GaHg2AgTe4 [#121], Tl(Hg) center, 1 in 8 | r2SCAN+D4+SOC (remark: doubtful: it includes the strain energy of another functional's geometry) | substitution energy 0.60 eV
W2Ta3 [#139], Re(W) center, 1 in 10 | LDA (remark: doubtful: it includes the strain energy of another functional's geometry) | substitution energy -0.84 eV
AlFeMnNb [#216], vanadium on the Nb site, 1 in 8 | r2SCAN+rVV10 (remark: doubtful) | substitution energy -0.10 eV
AlInCu2O4 [#51], Mg(Cu) center (site 1 of 2), 1 in 8 | LDA | substitution energy -1.14 eV
SnTiBa2O6 [#38], Sr(Ba) center, 1 in 6 | MACE-MPA-0 (machine-learned potential) | substitution energy -0.17 eV
La4GeAs2 [#122], Sb(As) center, 1 in 8 | PBEsol | substitution energy 0.58 eV
orthorhombic PtSi [#62], Be(Pt) center, 1 in 16 | PET-MAD-S 1.6 (machine-learned potential) | substitution energy 2.11 eV
AgCd2AlTe4 [I-42m], P substituting for Te, 1 in 16 | PBEsol | substitution energy 1.18 eV
GaPt6Cr [#123], Pb(Ga) center, 1 in 4 | BEEF-vdW (remark: doubtful: it includes the strain energy of another functional's geometry) | substitution energy 1.59 eV
NiY5Se4 [#87], Br(Se) center, 1 in 12 | OFR2 (remark: doubtful: it includes the strain energy of another functional's geometry) | substitution energy 1.07 eV
GaIn5As6 [#156], N(As) center (site 6 of 6), 1 in 18 | r²SCAN | substitution energy 1.32 eV
Zn7MgS5Se3 [#8], Br(S) center (site 3 of 5), 1 in 10 | PBEsol | substitution energy 1.78 eV